{"formula": "ZrHfO4", "sg": "Pc, no. 7", "case": "Sr(Hf)-Si(Hf) pair, polar orthorhombic phase, Hf and Zr in alternate (001) planes, charge -2, atom: O with 1 Si at 1.66 Å, 1 Zr at 2.16 Å and 1 Sr at 2.46 Å, 1.7 Å from the defect", "xc": "HSE06 ΔSCF on r2SCAN geometries", "remark": "such values missed their lab check", "ΔEB(O 1s) relative to the same site in the perfect lattice [eV]": 0.14, "ΔEB(O 1s) relative to the perfect-crystal O site average [eV]": -0.10}
{"formula": "amorphous HfO2 with 6.7 OH per nm²", "case": "O atom (in C9H21O3Ti; bonded to C and Ti, and to Hf of the surface) of the adsorbed product of the step O-H* + Ti(OiPr)4 → O-Ti(OiPr)3* + iPrOH, coverage 0.84 per nm²", "xc": "PBEsol ΔSCF on r2SCAN+rVV10 geometries", "remark": "not checked against measurements; one small patch, and a learned potential made the glass; the product may have lower forms", "O 1s XPS chemical shift vs. O bonded to C and Ti in gaseous Ti(O-i-Pr)4 [eV]": -0.82}
{"formula": "SiO2/Si3N4", "case": "O atom (bonded to 1 Si at 1.66 Å and 1 As at 1.80 Å with an angle of 115°; bonded to the added As; 1.0 Å into the amorphous Si3N4 from the interface) at a Si dangling bond (backed by two N and one O) with As in place of the Si (charge 0; 0.4 Å into the amorphous Si3N4 from the interface) in a stack", "xc": "HSE06 ΔSCF", "remark": "atoms' shifts narrowly missed their lab check; one small model of the interface; includes this model's interface dipole", "O 1s binding energy shift relative to the average inside the defect-free amorphous SiO2 [eV]": -1.19}
{"formula": "SiO2 on InGaZnO4 (both amorphous)", "case": "O atom (bonded to 2 In at 2.07 to 2.11 Å and 1 W at 2.22 Å; bonded to the added W; 6.0 Å into the amorphous InGaZnO4 from the other interface) at W on Ga's site with added H (charge +4; 6.8 Å into the amorphous InGaZnO4 from the interface) in a stack", "xc": "r2SCAN ΔSCF on HSE06 geometries", "remark": "atoms' shifts narrowly missed their lab check; one small model of the interface; includes a wider rearrangement of the stack; an unsure alignment", "O 1s chemical shift relative to the same atom in the absence of the defect [eV]": 1.17}
{"formula": "amorphous indium zinc oxide with an atomic In:Zn ratio of 1:5", "case": "O atom (neighbours Zn at 1.98 Å (which has 4 O), Zn at 2.02 Å (4 O), In at 2.18 Å (5 O), In at 2.34 Å (5 O); 2.62 Å from the defect) at an O vacancy holding one H (charge +1; as H on metal; the missing O was bonded to 2 In and 1 Zn; nearest metals Zn at 2.0 Å, In at 2.1 Å, In at 2.5 Å, Zn at 2.8 Å and Zn at 3.2 Å)", "xc": "HSE06 ΔSCF on r2SCAN geometries", "remark": "not checked against measurements; a learned potential made the glass; without the cell's charged background, about 0.2 eV higher per unit of positive charge", "ΔEB(O 1s) with respect to the pristine-film O average [eV]": -0.11}
{"formula": "SiO2/relaxed Si0.75Ge0.25(001)", "case": "O atom (bonded to 2 Si at 1.62 to 1.68 Å with an angle of 116°; 3.0 Å from the defect's centre; 0.4 Å into the amorphous SiO2 from the interface) at a Ge dangling bond (backed by two Si and one Ge) (charge 0; spin moment 1 μB; 1.4 Å into the Si0.75Ge0.25 from the interface) in a stack", "xc": "PBEsol ΔSCF on HSE06 geometries", "remark": "atoms' shifts narrowly missed their lab check; one small model of the interface; the alloy is an ordered stand-in; the mean of any spin-split line", "O 1s chemical shift relative to the same atom in the absence of the defect [eV]": -0.03}
{"formula": "amorphous indium gallium oxide with an atomic In:Ga ratio of 1:5", "case": "O atom (neighbours Ga at 1.87 Å (which has 4 O), Ga at 1.88 Å (4 O), Ga at 1.97 Å (4 O); 1.99 Å from the defect) at an O vacancy (charge +2; the missing O was bonded to 1 In and 2 Ga; nearest metals Ga at 2.1 Å, Ga at 2.3 Å, In at 2.4 Å, Ga at 3.1 Å and Ga at 3.2 Å)", "xc": "HSE06 ΔSCF on r2SCAN geometries", "remark": "not checked against measurements; a learned potential made the glass; includes a lasting rearrangement of the glass; without the cell's charged background, about 0.2 eV higher per unit of positive charge", "ΔEB(O 1s) with respect to the pristine-film O average [eV]": 0.58}
{"formula": "amorphous In-Ga-Zn oxide (In:Ga:Zn = 1:4:1)", "case": "O atom (neighbours Ga at 1.85 Å (which has 3 O), Ga at 1.89 Å (4 O), Ga at 1.90 Å (5 O); 2.15 Å from the defect) at an O vacancy holding one H (charge +1; as H on metal; the missing O was bonded to 3 Ga; nearest metals Ga at 1.7 Å, Ga at 1.9 Å, Ga at 2.4 Å, Ga at 3.6 Å and Ga at 3.8 Å)", "xc": "r2SCAN ΔSCF", "remark": "not checked against measurements; a learned potential made the glass; without the cell's charged background, about 0.2 eV higher per unit of positive charge", "ΔEB(O 1s) with respect to the pristine-film O average [eV]": 0.51}
{"formula": "HfO2 on Al2O3 (both amorphous)", "case": "O atom (bonded to 4 Hf at 2.05 to 2.37 Å; 2.3 Å from the defect's centre; 2.4 Å into the amorphous HfO2 from the interface) at interstitial H (charge -1; 3.5 Å into the amorphous HfO2 from the interface) in a stack", "xc": "PBEsol ΔSCF on HSE06 geometries", "remark": "atoms' shifts narrowly missed their lab check; one small model of the interface; includes a wider rearrangement of the stack", "O 1s binding energy shift relative to the average inside the defect-free amorphous HfO2 [eV]": 0.17, "initial-state (IS) core-level shift ΔEIS of O 1s, with the mean binding energy inside the defect-free amorphous HfO2 taken as zero [eV]": 0.19, "O 1s final-state shift, referenced to the mean peak position in the interior of the pristine amorphous HfO2 [eV]": -0.02}
{"formula": "amorphous indium zinc oxide with an atomic In:Zn ratio of 5:1", "case": "O atom (neighbours Zn at 1.97 Å (which has 4 O), In at 2.10 Å (5 O), Zn at 2.10 Å (4 O), In at 2.33 Å (6 O); 1.61 Å from the defect) at an O vacancy (charge +2; the missing O was bonded to 1 In and 2 Zn; nearest metals Zn at 2.0 Å, Zn at 2.1 Å, In at 2.3 Å, Zn at 3.2 Å and In at 3.6 Å)", "xc": "HSE06 ΔSCF on r2SCAN geometries", "remark": "not checked against measurements; a learned potential made the glass; without the cell's charged background, about 0.2 eV higher per unit of positive charge", "ΔEB(O 1s) with respect to the pristine-film O average [eV]": 0.37}
{"formula": "Al2O3 on InGaZnO4 (both amorphous)", "case": "O atom (bonded to 1 H at 0.98 Å and 2 In at 2.11 to 2.20 Å; bonded to the added H; 4.1 Å into the amorphous InGaZnO4 from the interface) at C on O's site with added H (charge +7; 2.8 Å into the amorphous InGaZnO4 from the interface) in a stack", "xc": "r2SCAN ΔSCF on HSE06 geometries", "remark": "atoms' shifts narrowly missed their lab check; one small model of the interface; includes a wider rearrangement of the stack; an unsure alignment; atoms move off their sites", "O 1s chemical shift relative to the same atom in the absence of the defect [eV]": 2.64}
{"formula": "amorphous In-Zn oxide (In:Zn = 2:1)", "case": "O atom (neighbours In at 2.21 Å (which has 5 O), In at 2.29 Å (5 O), In at 2.31 Å (5 O), In at 2.39 Å (5 O); 1.84 Å from the defect) at an O vacancy (charge +2; the missing O was bonded to 4 In and 1 Zn; nearest metals In at 2.3 Å, In at 2.3 Å, Zn at 2.4 Å, In at 2.4 Å and In at 2.5 Å)", "xc": "r2SCAN ΔSCF", "remark": "not checked against measurements; a learned potential made the glass; without the cell's charged background, about 0.2 eV higher per unit of positive charge", "ΔEB(O 1s) with respect to the pristine-film O average [eV]": 0.47}
{"formula": "hydroxylated α-Al2O3(0001) (15.3 bridging OH/nm²)", "case": "O atom (in a molecule with no bond to the surface; bonded to C; accepting 2 H bonds from O) of intact adsorbed 2,2,6,6-tetramethyl-3,5-heptanedione (enol), adsorbed at a surface density of 0.73 × 10¹⁴ per cm²", "xc": "PBEsol ΔSCF on r2SCAN+rVV10 geometries", "remark": "not checked against measurements", "core-level O 1s binding-energy shift (relative to O bonded to C in gaseous Hthd) [eV]": -0.53}
{"formula": "clean Pt(111) surface", "case": "O atom (in O2; bonded to O, and to 2 Pt of the surface) of reacted O3 (split into O2 (on Pt) and O (on Pt)), adsorbed at a surface density of 0.94 × 10¹⁴ per cm²", "xc": "RPBE ΔSCF on r2SCAN+rVV10 geometries", "remark": "not checked against measurements; other products may be lower", "core-level O 1s binding-energy shift (relative to O bonded to 2 O in gaseous O3, after adding the adsorbate-free surface's work function) [eV]": -10.06}
{"formula": "amorphous InGaZnO4 (cooled at 3 K/ps)", "case": "O atom (neighbours Ga at 1.85 Å (which has 4 O), Ga at 1.90 Å (3 O), In at 2.16 Å (5 O); 2.93 Å from the defect) at an O vacancy (charge 0; the missing O was bonded to 1 In, 1 Ga and 1 Zn; nearest metals Ga at 1.6 Å, Zn at 1.6 Å, In at 1.9 Å, Ga at 3.5 Å and Ga at 3.6 Å)", "xc": "HSE06 ΔSCF on r2SCAN geometries", "remark": "not checked against measurements; a learned potential made the glass", "ΔEB(O 1s) with respect to the pristine-film O average [eV]": 0.33}
{"formula": "amorphous ZrO2 on amorphous Al2O3", "case": "O atom (bonded to 3 Al at 1.75 to 1.96 Å; 4.3 Å from the defect's centre; 4.7 Å into the amorphous Al2O3 from the interface) at an O vacancy (charge +2; 3.0 Å into the amorphous Al2O3 from the interface) in a stack", "xc": "PBEsol ΔSCF on HSE06 geometries", "remark": "atoms' shifts narrowly missed their lab check; one small model of the interface; includes a wider rearrangement of the stack", "O 1s chemical shift relative to the same atom in the absence of the defect [eV]": 1.43, "O 1s chemical shift due to initial-state effects, relative to the same atom in the defect-free system [eV]": 1.45, "core-hole screening contribution to the O 1s shift with respect to the same atom in the absence of the defect [eV]": -0.02}
{"formula": "HfO2 on InGaZn4O7 (both amorphous)", "case": "O atom (bonded to 1 H at 0.98 Å, 1 Ga at 1.99 Å and 1 In at 2.18 Å; bonded to the added H; 5.4 Å into the amorphous InGaZn4O7 from the interface) at Si on Zn's site with added H (charge +3; 3.7 Å into the amorphous InGaZn4O7 from the interface) in a stack", "xc": "PBEsol ΔSCF on HSE06 geometries", "remark": "atoms' shifts narrowly missed their lab check; one small model of the interface; includes a wider rearrangement of the stack", "O 1s binding energy shift relative to the average inside the defect-free amorphous InGaZn4O7 [eV]": 1.83, "initial-state (IS) core-level shift ΔEIS of O 1s, with the mean binding energy inside the defect-free amorphous InGaZn4O7 taken as zero [eV]": 1.13, "O 1s final-state shift, referenced to the mean peak position in the interior of the pristine amorphous InGaZn4O7 [eV]": 0.70}
{"formula": "Ru(0001), with a quarter layer of O in hcp hollows (2×2)", "case": "O atom (bonded to C and Si, and to Ru of the surface; one of 2 alike) of intact adsorbed (3-aminopropyl)triethoxysilane, coverage 0.57 per nm²", "xc": "RPBE ΔSCF on r2SCAN+rVV10 geometries", "remark": "not checked against measurements", "core-level O 1s binding-energy shift (relative to O bonded to C and Si in gaseous APTES, after adding the adsorbate-free surface's work function) [eV]": 0.11}
{"formula": "Al2O3 on GaN(0001)", "case": "O atom (bonded to 3 Al at 1.79 to 1.84 Å; 5.2 Å from the defect's centre; 3.1 Å into the amorphous Al2O3 from the interface at the Ga face (0001) of GaN) at an O vacancy (charge +2; 1.1 Å into the amorphous Al2O3 from the interface at the Ga face (0001) of GaN) in a stack", "xc": "HSE06 ΔSCF", "remark": "atoms' shifts narrowly missed their lab check; one small model of the interface; the glass has partly ordered; includes a wider rearrangement of the stack", "O 1s chemical shift relative to the same atom in the absence of the defect [eV]": 0.96}
{"formula": "amorphous gallium zinc oxide with an atomic Ga:Zn ratio of 1:1", "case": "O atom (of a hydroxyl; neighbours Zn at 2.04 Å (which has 4 O), Zn at 2.08 Å (4 O), Zn at 2.15 Å (4 O); H at 0.983 Å; 0.98 Å from the defect) at interstitial H (charge +1; as a hydroxyl; nearest metals Zn at 2.4 Å, Zn at 2.5 Å, Zn at 2.5 Å, Ga at 3.0 Å and Zn at 3.0 Å)", "xc": "r2SCAN ΔSCF", "remark": "a learned potential made the glass; without the cell's charged background, about 0.2 eV higher per unit of positive charge", "ΔEB(O 1s) with respect to the pristine-film O average [eV]": 1.50}
{"formula": "orthorhombic Hf0.5Zr0.5O2(100)/amorphous SiO2 stack", "case": "O atom (bonded to 1 Si at 1.61 Å and 1 Zr at 2.04 Å with an angle of 104°; 4.4 Å from the defect's centre; 0.3 Å into the amorphous SiO2 from the interface) at an O vacancy with 2 Al in place of Zr and Hf beside it (charge -2; 0.8 Å into the orthorhombic Hf0.5Zr0.5O2 from the interface) in a stack", "xc": "HSE06 ΔSCF", "remark": "atoms' shifts narrowly missed their lab check; one small model of the interface; the alloy is an ordered stand-in; includes a wider rearrangement of the stack; atoms move off their sites", "O 1s chemical shift relative to the same atom in the absence of the defect [eV]": -1.42}
{"formula": "a-HfO2 on monolayer WS2", "case": "O atom (bonded to 2 Hf at 1.97 to 1.98 Å with an angle of 102°; 0.0 Å from the defect's centre; 1.2 Å into the amorphous HfO2 from the interface) at an O dangling bond (backed by two Hf) (charge -1; 1.2 Å into the amorphous HfO2 from the interface) in a stack", "xc": "PBEsol ΔSCF on HSE06+D3(BJ) geometries", "remark": "atoms' shifts narrowly missed their lab check; one small model of the interface", "O 1s chemical shift relative to the same atom in the absence of the defect [eV]": -2.45, "O 1s chemical shift due to initial-state effects, relative to the same atom in the defect-free system [eV]": -1.66, "core-hole screening contribution to the O 1s shift with respect to the same atom in the absence of the defect [eV]": -0.79}
{"formula": "pristine hexagonal La2O3(0001)", "case": "surface O atom (bonded to 4 La; 0.6 Å below the adsorbate-free surface's top heavy atom) beside intact adsorbed pyridine, adsorbed at a surface density of 0.83 × 10¹⁴ per cm²", "xc": "PBEsol ΔSCF on r2SCAN+rVV10 geometries", "remark": "its lab check passed, but had no case like this; the substrate's O line converged slowly; a little less sure, as it converged slowly", "XPS chemical shift of O 1s from the substrate component [eV]": -0.16}
{"formula": "hydroxylated α-cristobalite SiO2(101) (single silanols, 4.9 OH/nm²)", "case": "O atom (bonded to C and Ta; one of 5 alike) of intact adsorbed Ta(OEt)5, adsorbed at a surface density of 0.61 × 10¹⁴ per cm²", "xc": "PBEsol ΔSCF on r2SCAN+rVV10 geometries", "remark": "not checked against measurements", "core-level O 1s binding-energy shift (relative to O bonded to C and Ta in gaseous Ta(OEt)5) [eV]": -0.18}
{"formula": "amorphous In-Ga-Zn oxide (In:Ga:Zn = 2:3:1)", "case": "O atom (neighbours Ga at 1.86 Å (which has 4 O), Zn at 2.15 Å (5 O), In at 2.19 Å (5 O), In at 2.23 Å (6 O); 3.33 Å from the defect) at an O vacancy (charge 0; the missing O was bonded to 2 In and 2 Ga; nearest metals Ga at 1.7 Å, In at 1.9 Å, Ga at 2.6 Å, In at 2.7 Å and Ga at 3.6 Å)", "xc": "r2SCAN ΔSCF", "remark": "not checked against measurements; a learned potential made the glass", "ΔEB(O 1s) with respect to the pristine-film O average [eV]": -0.59}
{"formula": "Al2O3 on InGaZn4O7 (both amorphous)", "case": "O atom (bonded to 1 Al at 1.81 Å, 1 Ga at 1.92 Å and 2 Zn at 1.96 to 2.26 Å; 2.8 Å from the defect's centre; 0.3 Å into the amorphous Al2O3 from the interface) at an O vacancy with added N (charge -1; 0.9 Å into the amorphous InGaZn4O7 from the interface) in a stack", "xc": "HSE06 ΔSCF", "remark": "atoms' shifts narrowly missed their lab check; one small model of the interface", "O 1s chemical shift relative to the same atom in the absence of the defect [eV]": -0.96}
{"formula": "MIM structure with a monoclinic HfO2(010) dielectric and TiN(001) electrodes", "case": "O atom (bonded to 3 Hf at 2.02 to 2.13 Å; 2.7 Å from the defect's centre; 4.5 Å into the monoclinic HfO2(010) from the electrode's outer plane) at interstitial C (2.1 Å into the monoclinic HfO2(010) from the electrode's outer plane) in a stack", "xc": "r2SCAN ΔSCF", "remark": "atoms' shifts narrowly missed their lab check; one small model of the interface; the stack has a lower, rebuilt form; includes a wider rearrangement of the stack; atoms move off their sites; the shift's zero is unsure by a few tenths of an eV", "binding-energy shift of the O 1s photoelectron line from its mean position in defect-free m-HfO2(010) at 3–5.5 Å from the metal [eV]": -0.75}
{"formula": "Al2O3 on InGa3Zn2O8 (both amorphous)", "case": "O atom (bonded to 4 Al at 1.89 to 2.13 Å; 2.6 Å from the defect's centre; 1.9 Å into the amorphous Al2O3 from the interface) at an O vacancy (charge 0; 1.9 Å into the amorphous Al2O3 from the interface) in a stack", "xc": "r2SCAN ΔSCF on HSE06 geometries", "remark": "atoms' shifts narrowly missed their lab check; one small model of the interface", "O 1s binding energy shift relative to the average inside the defect-free amorphous Al2O3 [eV]": 0.45}
{"formula": "HfO2 on In3GaZn2O8 (both amorphous)", "case": "O atom (bonded to 2 Zn at 1.99 to 2.04 Å, 1 Hf at 2.12 Å and 1 In at 2.22 Å; 2.8 Å from the defect's centre; 1.1 Å into the amorphous In3GaZn2O8 from the interface) at an O vacancy with added NH (charge 0; 0.1 Å into the amorphous In3GaZn2O8 from the interface) in a stack", "xc": "HSE06 ΔSCF", "remark": "atoms' shifts narrowly missed their lab check; one small model of the interface; a lower structure may be missing", "O 1s binding energy shift relative to the average inside the defect-free amorphous In3GaZn2O8 [eV]": -0.51}
{"formula": "As-terminated In0.5Ga0.5As(001) capped with Al2O3", "case": "O atom (bonded to 1 H at 0.96 Å and 2 Al at 1.76 to 1.98 Å; bonded to the added H; 1.3 Å into the amorphous Al2O3 from the interface) at interstitial H (charge +1; 0.3 Å into the amorphous Al2O3 from the interface) in a stack", "xc": "r2SCAN ΔSCF on HSE06 geometries", "remark": "atoms' shifts narrowly missed their lab check; one small model of the interface; the alloy is an ordered stand-in; includes a wider rearrangement of the stack", "O 1s chemical shift relative to the same atom in the absence of the defect [eV]": 1.81}
{"formula": "HfO2-on-SiO2 dielectric stack on the (110) surface of silicon", "case": "O atom (bonded to 2 Si at 1.62 to 1.65 Å with an angle of 140°; 4.4 Å from the defect's centre; 0.6 Å into the amorphous SiO2 from the Si/SiO2 interface at the channel's lower face) at interstitial H (charge -1; 0.6 Å into the amorphous SiO2 from the SiO2/HfO2 interface nearest the channel's lower face) in a stack", "xc": "PBEsol ΔSCF on HSE06 geometries", "remark": "atoms' shifts narrowly missed their lab check; one small model of the interface", "O 1s chemical shift relative to the same atom in the absence of the defect [eV]": -0.12, "O 1s chemical shift due to initial-state effects, relative to the same atom in the defect-free system [eV]": -0.13, "core-hole screening contribution to the O 1s shift with respect to the same atom in the absence of the defect [eV]": 0.01}
{"formula": "SiO2 film on the Si(110) substrate", "case": "O atom (bonded to 2 Si at 1.62 to 1.66 Å with an angle of 155°; 2.9 Å from the defect's centre; 0.4 Å into the amorphous SiO2 from the interface) at a Si dangling bond (backed by two O and one Si) with added NH2 (charge 0; 1.7 Å into the amorphous SiO2 from the interface) in a stack", "xc": "r2SCAN ΔSCF on HSE06 geometries", "remark": "atoms' shifts narrowly missed their lab check; one small model of the interface", "O 1s binding energy shift relative to the average inside the defect-free amorphous SiO2 [eV]": -0.73}